Computed values

crystal	space group	case	method	remark	result
amorphous InGaZnO4 film surface with an areal OH density of 6.9/nm²	-	reaction [C6H5N]H* + Hf(NMe2)4 → [C6H5N]Hf(NMe2)3* + HNMe2 (Hf(NMe2)4 = tetrakis(dimethylamido)hafnium) at a full inhibitor layer of aniline (bound by aniline + OH* → C6H6N* + H2O; 4.3 per nm²), 1.16 nm² surface unit cell, gas-phase pressure of 10 Pa	transition-state theory on rev-vdW-DF2//r2SCAN+rVV10	not checked against measurements; a higher saddle may lie on the way; from a constrained structure, not a true saddle; one patch of a glass that a learned potential made; the slab has a lower form; with estimated vibrations	log10 of the site-normalized net reaction rate in s⁻¹ at 150 °C, with competing channels neglected -36.0; log10 of the site-normalized net reaction rate in s⁻¹ at 250 °C, with competing channels neglected -30.2; log10 of the site-normalized net reaction rate in s⁻¹ at 350 °C, with competing channels neglected -26.3
gas-phase reaction B(CH2Ph)Cl2 → BCl2 + CH2Ph	-	-	r2SCAN-D4//PBE0-D3(BJ)	not checked against measurements	BDE at 298 K 345.2 kJ/mol
gas-phase reaction Ga(OAc)3 → Ga(OAc)2 + OAc	-	-	ωB97M(2)//PBE0-D3(BJ)	not checked against measurements	BDE at 298 K 454.4 kJ/mol
gas-phase reaction AlH2(NiPr2) → AlH2(NHiPr) + propene	-	-	PBE0-D3(BJ)	-	imaginary frequency of the transition state (absolute value) 1168 cm⁻¹; TS C-H bond distance (cleaving bond) 1.688 Å; TS N-C bond distance (cleaving bond) 1.554 Å; transition-state N-H bond length (bond being formed) 1.163 Å
oxygen interstitial close to the amorphous Al2O3/amorphous InGa3Zn2O8 interface	-	0.9 Å into the amorphous InGa3Zn2O8 from interface 2, bonded to 1 Al + 1 Ga + 1 O at charge +2, bonded to 1 Ga + 1 In + 1 Zn at charge -2	TASK	one site in one model; one charge is only metastable; the glass itself may hold the carrier; the same calculation in HSE06 missed its lab check	ε(+2/+1) − E_VBM, a-InGa3Zn2O8 -0.52 eV; ε(+2/0) − E_VBM, a-InGa3Zn2O8 -0.29 eV; ε(+1/0) − E_VBM, a-InGa3Zn2O8 -0.06 eV
amorphous mixed oxide of indium, gallium and zinc in the atomic proportions 5:1:3	-	Zn atom (bonded to 4 O; 3.20 Å from the defect) at an O vacancy (charge +2; the missing O was bonded to 3 In and 1 Zn; nearest metals Zn at 2.1 Å, In at 2.5 Å, In at 2.8 Å, In at 2.9 Å and Zn at 3.2 Å)	HSE06 on r2SCAN geometries	such values missed their lab check; a learned potential made the glass; includes a lasting rearrangement of the glass	⁶⁷Zn quadrupole coupling C_Q (eQV_zz/h) -8.1 MHz
MoO/Mo5Si3(110) (Si-terminated)	-	-	r2SCAN+rVV10//rev-vdW-DF2	the same calculation in rev-vdW-DF2 missed its lab check	formation energy (reference species: Mo(s), H2O(g), H2(g)) 0.28 eV
beta-trisilicon tetranitride	P63/m	defect pair of carbon on the nitrogen site and carbon on the silicon site, charge +2, spin 1/2, on the N site with 3 Si at a mean 1.73 Å, about Cs symmetry, nucleus: Si with 4 N at 1.71 to 1.80 Å, 4.1 Å from the atom with the most spin, mean of 2 alike	r2SCAN on HSE06 geometries	-	spin-up minus spin-down electron count in the atom's Voronoi cell 0.005 electrons
OH-terminated α-quartz SiO2(0001) with 9.7 OH nm⁻² as geminal silanols	-	C atom (in a molecule with no bond to the surface; bonded to 3 H and N; one of 2 alike) of intact adsorbed HNMe2, adsorbed at a surface density of 0.70 × 10¹⁴ per cm²	HSE06 ΔSCF on r2SCAN+rVV10 geometries	its lab check passed, but had no case like this	C 1s core-level binding energy (CLBE, from the surface's pre-adsorption vacuum level, aligned to one measured peak) 292.40 eV
dissociation of adsorbed CH2NH2 into adsorbed CHNH2 and H on Rh(111)	-	-	harmonic transition-state theory on rev-vdW-DF2	this method missed its lab check on barriers	log10 k_fwd (s⁻¹) at 200 °C 8.8; log10 k_fwd (s⁻¹) at 300 °C 9.5; log10 k_fwd (s⁻¹) at 400 °C 10.0; log10 of the reverse reaction rate per site in s⁻¹ at unit coverages and 300 °C 7.7
amorphous mixed oxide of indium, gallium and zinc in the atomic proportions 1:3:6	-	O atom (bonded to 1 In and 3 Zn; 3.27 Å from the defect) at an O vacancy holding one H (charge +1; as H on metal; the missing O was bonded to 1 In and 2 Zn; nearest metals Zn at 1.9 Å, In at 2.1 Å, Zn at 2.4 Å, Zn at 3.0 Å and Zn at 3.0 Å)	DFT-r2SCAN	not checked against measurements; a learned potential made the glass; without the cell's charged background, about 0.2 eV higher per unit of positive charge; with the core hole its sign may differ	initial-state O 1s core-level shift (CLS) from the mean O binding energy in the defect-free film 0.33 eV; defect-induced initial-state shift in the O 1s binding energy of the same atom 0.14 eV
hydroxylated α-Al2O3(0001) surface with 15.3 bridging OH groups per nm²	-	C atom (in C9H21O3Ti; bonded to H, O and 2 C; one of 3 alike) of the adsorbed product of the step O-H* + Ti(OiPr)4 → O-Ti(OiPr)3* + iPrOH, adsorbed at a surface density of 0.73 × 10¹⁴ per cm²	HSE06 ΔSCF on r2SCAN+rVV10 geometries	not checked against measurements; the product may have lower forms	core-level C 1s binding-energy shift (relative to C bonded to H, O and 2 C in gaseous Ti(OiPr)4) -1.61 eV
amorphous mixed oxide of indium, gallium and zinc in the atomic proportions 5:1:6	-	In atom (neighbours O at 2.00, 2.06, 2.09 and 2.13 Å; nearest metal Zn at 3.06 Å; 2.46 Å from the defect) at an O vacancy (charge +1; the missing O was bonded to 3 In and 1 Zn; nearest metals Zn at 1.8 Å, In at 2.3 Å, In at 2.5 Å, In at 2.8 Å and In at 2.9 Å)	DFT-r2SCAN	not checked against measurements; a learned potential made the glass; it may ionize in a larger cell; this method's Ga and In couplings were 30 to 70% too small in two measured radicals; the isotropic part lacks core polarization; this form is never the stable one in HSE06	¹¹⁵In Fermi contact hyperfine coupling 117 MHz; weakest principal hyperfine coupling to the indium-115 nucleus 111 MHz; ¹¹⁵In hyperfine coupling tensor principal component (intermediate in magnitude) 112 MHz; largest-magnitude principal value of the ¹¹⁵In hyperfine tensor 127 MHz
the reaction Ru(Me-amd)2(CO)2(g) + Si2H6(g) → Ru(s) + 2 SiH3N(C(CH3)(NCH3))(CH3)(g) + 2 CO(g)	-	Me-amd: N,N'-dimethylacetamidinate	CCSD(T) with measured sublimation enthalpies	-	reaction enthalpy at 298 K -0.09 eV
gas-phase dissociative ionization e⁻ + TiCp(NH2)2 → Ti(NH2)2 + Cp⁺ + 2 e⁻	-	-	PBE0-D3(BJ)//ωB97X-D3(BJ)	not checked against measurements	reaction threshold energy from thermochemistry at 0 K 12.38 eV
nickel monosilicide	Pnma	silver on the silicon site	DFT-r2SCAN	not checked against measurements	formation energy relative to the most stable Ag site in the extreme Ni-rich limit, where a native defect has zero formation energy 0.00 eV; formation energy relative to the most stable Ag site in the extreme Si-rich limit, where a native defect has zero formation energy 2.11 eV; ΔE_f relative to the most stable Ag site (midpoint chemical potentials) 0.00 eV